Calculated properties

Si(001)-(2×1) with all other surface sites capped by H, reaction SiH2Cl2(g) → SiH2Cl* + Cl* (dissociative adsorption; SiH2Cl goes to the C atom and Cl to the Si atom) at the two atoms of one dimer (bare Si and bare C), surface cell area 2.36 nm² | r2SCAN+rVV10 | Si-C bond length of the newly formed bond in the product: 1.89 Å | Cl-Si bond length of the newly formed bond in the product: 2.08 Å